When SnPdSe$_4$ in C2/m, monoclinic is calculated with r2SCAN+D3(BJ), the heat of formation is -0.4 eV atom⁻¹.

We ran LDA on Ca2Ag3Au3Ga4 in Imm2 and found that its heat of formation is -0.4 eV atom⁻¹.